Computed values

tetragonal stannic oxide (SnO₂) (P4₂/mnm), rutile structure, shear on the (110) plane in the [001] direction, remaining stresses relaxed to zero
functional: DFT-PBEsol
remark: not checked against measurements
engineering shear strain at peak shear stress: 28 %

cubic silicon carbide (SiC) (F4̄3m), fully relaxed (001)[100] shear deformation
functional: DFT-r2SCAN
remark: not checked against measurements; the crystal gives way abruptly
engineering shear strain at peak shear stress: 35.9 %

trigonal tin(IV) sulfide (SnS₂) (P3̄m1), 1T polytype, shear on the (0001) plane along [21̄1̄0], all other stress components relaxed
functional: rev-vdW-DF2
remark: not checked against measurements; the indices depend on the axes' setting, which may be turned 180° about c from the usual one
engineering shear strain at peak shear stress: 8.8 %